Simulation summary

r2SCAN+rVV10 predicts that Rb3LaPu2Te6 [C2/m] has a mean electron mass of 28.00 m_e.
DFT-r2SCAN predicts that Li8HfO6 [R-3] has a mean electron mass of 2.10 m_e.
r2SCAN+U predicts that MgNi4O8 [R-3m] has a mean electron mass of 1.50 m_e.
DFT-r2SCAN predicts that strontium sulfoapatite (Sr10(PO4)6S) has a mean electron mass of 0.91 m_e.
DFT-r2SCAN gives Cu3TeS3F [No. 160] a mean electron mass of 0.54 m_e.
r2SCAN+rVV10 gives the sodium copper hafnium chloride NaCu2HfCl8 [No. 2] a mean electron mass of 16.00 m_e.
DFT-r2SCAN gives the rubidium lead mercury fluoride Rb3PbHg2F9 [No. 164] a mean electron mass of 0.42 m_e.
r2SCAN+rVV10 gives Ta3SCl7 [No. 8] a mean electron mass of 3.80 m_e.
r2SCAN+rVV10 predicts that C18H30O24Zn3 [No. 5] has a mean electron mass of 25.00 m_e.
r2SCAN+rVV10 gives ZrSe2 [P63/mmc] a mean electron mass of 2.10 m_e.
r2SCAN+rVV10 predicts that CsRbPdS2 [Imm2] has a mean electron mass of 1.30 m_e.
r2SCAN+rVV10 gives RbAgYBr5 [C2/c] a mean electron mass of 0.73 m_e.
r2SCAN+rVV10 predicts that Rb2Si2S5 [No. 15] has a mean electron mass of 1.20 m_e.
r2SCAN+rVV10 gives the silver indium chloride Ag2InCl5 [No. 8] a mean electron mass of 0.45 m_e.
r2SCAN+rVV10 gives the thallium copper titanium telluride TlCuTiTe3 [No. 11] a mean electron mass of 0.91 m_e.
DFT-r2SCAN gives the sodium lanthanum osmium oxide NaLaOsO6 [No. 149] a mean electron mass of 1.10 m_e.
r2SCAN+rVV10 predicts that NaAgPb2Cl6 [R3] has a mean electron mass of 1.80 m_e.
DFT-r2SCAN gives Li2ClF [No. 129] a mean electron mass of 0.61 m_e.
r2SCAN+rVV10 gives C19H18O [No. 5] a mean electron mass of 7.60 m_e.
DFT-r2SCAN gives the sodium lanthanum gold oxide NaLa4AuO8 [No. 65] a mean electron mass of 0.84 m_e.
r2SCAN+rVV10 predicts that the lithium indium chloride LiIn3Cl6 [No. 225] has a mean electron mass of 0.56 m_e.
DFT-r2SCAN predicts that the strontium zirconium vanadium oxide SrZrV2O8 [No. 12] has a mean electron mass of 1.30 m_e.
DFT-r2SCAN predicts that the cesium potassium uranium oxide CsKU2O7 [No. 123] has a mean electron mass of 39.00 m_e.
r2SCAN+rVV10 predicts that Tl3NdSm2S6 [C2/m] has a mean electron mass of 0.87 m_e.
r2SCAN+rVV10 gives C10H16CdN6NiO2 [C2/c] a mean electron mass of 13.00 m_e.
DFT-r2SCAN gives the rubidium lithium fluoride RbLi2F3 [No. 139] a mean electron mass of 0.58 m_e.
DFT-r2SCAN predicts that Bi2O2(SO3) [No. 1] has a mean electron mass of 0.82 m_e.
r2SCAN+U+rVV10 gives Tl3Cr2Cl9 [P63/mmc] a mean electron mass of 4.50 m_e.
r2SCAN+rVV10 gives RbSe3S [No. 2] a mean electron mass of 0.70 m_e.
Measurements on TiO2 (anatase, I41/amd) find an electron mass of 1 m_e (single crystal). DFT-r2SCAN gives baddeleyite-type TiO2 a mean electron mass of 3.70 m_e.
r2SCAN+rVV10 predicts that RuOF2 [No. 29] has a mean electron mass of 4.00 m_e.
DFT-r2SCAN predicts that ThFeH6 [R-3m] has a mean electron mass of 1.10 m_e.